Computed values

| formula | system | method | remark | result |
|---|---|---|---|---|
| bare Ru(0001) slab | bis(ethylcyclopentadienyl)ruthenium adsorbed on a full inhibitor layer of acetic acid (bound by AcOH → C2H3O2* + ½ H2; 7.6 per nm²), surface cell area 1.57 nm² | transition-state theory on optB88-vdW//r2SCAN+rVV10 | not checked against measurements; with estimated vibrations | decadic logarithm of the molecular desorption rate constant in s⁻¹ at 150 °C 12.0 |
| SiOCH model surface of methylated a-SiO2 (2.8 Si-CH3/nm², 1.4 OH/nm²) | tricarbonyl(trimethylenemethane)ruthenium adsorbed on a full inhibitor layer of butyltrihydroxysilane (bound by Si(nBu)(OH)3 → SiC4H11O3* + H*; 2.8 per nm²), surface cell area 1.45 nm² | transition-state theory on rev-vdW-DF2//r2SCAN+rVV10 | not checked against measurements; one patch of a glass that a learned potential made; the slab may have a lower form; with estimated vibrations | decadic logarithm of the molecular desorption rate constant in s⁻¹ at 150 °C 12.4 |
| pristine (100) surface of TiN | tetrakis(dimethylamido)molybdenum adsorbed on a full inhibitor layer of acetylacetone (enol) (bound by Hacac → C5H7O2* + ½ H2; 3.4 per nm²), surface cell area 1.78 nm² | transition-state theory on optB88-vdW//r2SCAN+rVV10 | not checked against measurements; its electronic state is in doubt; with estimated vibrations | decadic logarithm of the molecular desorption rate constant in s⁻¹ at 150 °C 11.1; decadic logarithm of the molecular desorption rate constant in s⁻¹ at 250 °C 12.5 |
| Si(110) slab with one H adsorbed on each Si atom of the top layer | SnCl4 adsorbed, surface cell area 1.25 nm² | transition-state theory on optB88-vdW//r2SCAN+rVV10 | not checked against measurements | decadic logarithm of the molecular desorption rate constant in s⁻¹ at 150 °C 11.6; decadic logarithm of the molecular desorption rate constant in s⁻¹ at 250 °C 12.5; decadic logarithm of the molecular desorption rate constant in s⁻¹ at 350 °C 13.0 |
| hydroxylated monoclinic ZrO2(-111), with 4.5 bridging OH per nm² | tetrakis(dimethylamido)hafnium adsorbed on a full inhibitor layer of (dimethylamino)trimethylsilane (bound by SiMe3(NMe2) + H* → SiC3H9* + C2H7N; 3.0 per nm²), 1.33 nm² cell | transition-state theory on ωB97M-V//r2SCAN+rVV10 | not checked against measurements; with estimated vibrations | decadic logarithm of the molecular desorption rate constant in s⁻¹ at 150 °C 11.1; decadic logarithm of the molecular desorption rate constant in s⁻¹ at 250 °C 12.6 |
| amorphous HfO2 with 6.7 OH per nm² | methoxo(methyl)bis(methylcyclopentadienyl)hafnium adsorbed on a full inhibitor layer of bis(dimethylamino)dimethylsilane (bound by SiMe2(NMe2)2 + H* → SiC4H12N* + C2H7N; 1.7 per nm²), 1.19 nm² cell | transition-state theory on HSE06-D3(BJ)//r2SCAN+rVV10 | not checked against measurements; one patch of a glass that a learned potential made; with estimated vibrations | decadic logarithm of the molecular desorption rate constant in s⁻¹ at 150 °C 10.1; decadic logarithm of the molecular desorption rate constant in s⁻¹ at 250 °C 11.7; decadic logarithm of the molecular desorption rate constant in s⁻¹ at 350 °C 12.9 |
| amorphous WO3 with an OH density of 4.1 nm⁻², as a model of native W oxide | H2 adsorbed on a full inhibitor layer of (dimethylamino)trimethylsilane (bound by SiMe3(NMe2) + H* → SiC3H9* + C2H7N; 2.7 per nm²), surface cell area 1.46 nm² | transition-state theory on HSE06-D3(BJ)//r2SCAN+rVV10 | r2SCAN+rVV10 missed its lab check on layers' densities and losses; one patch of a glass that a learned potential made | decadic logarithm of the molecular desorption rate constant in s⁻¹ at 150 °C 12.8; decadic logarithm of the molecular desorption rate constant in s⁻¹ at 250 °C 12.8; decadic logarithm of the molecular desorption rate constant in s⁻¹ at 350 °C 12.8; decadic logarithm of the molecular desorption rate constant in s⁻¹ at 450 °C 12.8 |
| bare Cu(111) slab | (cyclopentadienyl)tris(dimethylamido)hafnium adsorbed on a full inhibitor layer of benzotriazole (bound by benzotriazole → C6H4N3* + ½ H2; 4.7 per nm²), less one molecule per cell,, surface cell area 1.48 nm² | transition-state theory on rev-vdW-DF2//r2SCAN+rVV10 | not checked against measurements; with estimated vibrations | decadic logarithm of the molecular desorption rate constant in s⁻¹ at 150 °C 12.4 |
| bare Pt(111) slab | tetrakis(dimethylamido)hafnium adsorbed on a full inhibitor layer of 3-hexyne (bound by hexyne → C6H9* + ½ H2; 3.0 per nm²), surface cell area 1.67 nm² | transition-state theory on rev-vdW-DF2//r2SCAN+rVV10 | not checked against measurements; with estimated vibrations | decadic logarithm of the molecular desorption rate constant in s⁻¹ at 150 °C 12.6 |
| bare W(110) slab | bis(tert-butylimido)bis(dimethylamido)molybdenum adsorbed on a full inhibitor layer of 3-hexyne (bound by hexyne → C6H9* + ½ H2; 3.4 per nm²), surface cell area 1.48 nm² | transition-state theory on rev-vdW-DF2//r2SCAN+rVV10 | not checked against measurements; its electronic state is in doubt; with estimated vibrations | decadic logarithm of the molecular desorption rate constant in s⁻¹ at 150 °C 12.5 |
| amorphous Si3N4 with 4.3 NH2 and 4.3 NH per nm² | bis(ethylcyclopentadienyl)ruthenium adsorbed on a full inhibitor layer of pivalic acid (bound by tBuCOOH + NH2* → C5H9O2* + NH3; 3.4 per nm²), 1.16 nm² cell | transition-state theory on ωB97M-V//r2SCAN+rVV10 | not checked against measurements; one patch of a glass that a learned potential made; the slab has a lower form; with estimated vibrations | decadic logarithm of the molecular desorption rate constant in s⁻¹ at 150 °C 10.8; decadic logarithm of the molecular desorption rate constant in s⁻¹ at 250 °C 12.3 |
| bare Mo(110) slab | tricarbonyl(cycloheptatriene)molybdenum adsorbed on a full inhibitor layer of butanethiol (bound by BuSH → C4H9S* + ½ H2; 5.9 per nm²), less one molecule per cell,, surface cell area 1.54 nm² | transition-state theory on rev-vdW-DF2//r2SCAN+rVV10 | not checked against measurements; with estimated vibrations | decadic logarithm of the molecular desorption rate constant in s⁻¹ at 150 °C 11.9 |
| amorphous Al2O3 with 7.2 OH per nm² | bis(tert-butylimido)bis(dimethylamido)molybdenum adsorbed on a full inhibitor layer of aniline (bound by aniline + OH* → C6H6N* + H2O; 4.5 per nm²), 1.11 nm² cell | transition-state theory on optB88-vdW//r2SCAN+rVV10 | not checked against measurements; crowded by its periodic images; one patch of a glass that a learned potential made; the slab has a lower form; with estimated vibrations | decadic logarithm of the molecular desorption rate constant in s⁻¹ at 150 °C 7.9; decadic logarithm of the molecular desorption rate constant in s⁻¹ at 250 °C 10.2; decadic logarithm of the molecular desorption rate constant in s⁻¹ at 350 °C 11.7 |
| Si0.5Ge0.5(100)-(2×1) with the dangling bond of each dimer atom saturated by one H | (dimethylamino)trimethylsilane adsorbed, surface cell area 1.22 nm² | transition-state theory on HSE06-D3(BJ)//r2SCAN+rVV10 | not checked against measurements; one random arrangement of the alloy | decadic logarithm of the molecular desorption rate constant in s⁻¹ at 150 °C 11.1; decadic logarithm of the molecular desorption rate constant in s⁻¹ at 250 °C 12.2; decadic logarithm of the molecular desorption rate constant in s⁻¹ at 350 °C 12.9 |
| AlN(0001) fully covered by NH2 and NH3 in a 3:1 ratio, one per top Al site | (benzene)(1,3-cyclohexadiene)ruthenium adsorbed, surface cell area 1.00 nm² | transition-state theory on rev-vdW-DF2//r2SCAN+rVV10 | not checked against measurements; the polar slab has an unscreened field | decadic logarithm of the molecular desorption rate constant in s⁻¹ at 150 °C 12.2 |
| bare (001) face of TiSi2 in the C54 structure (Strukturbericht notation) | HfCl4 adsorbed on a full inhibitor layer of ethanol (bound by EtOH → C2H5O* + H*; 5.1 per nm²), surface cell area 1.57 nm² | transition-state theory on optB88-vdW//r2SCAN+rVV10 | not checked against measurements; the slab has a lower form; with estimated vibrations | decadic logarithm of the molecular desorption rate constant in s⁻¹ at 150 °C 12.3 |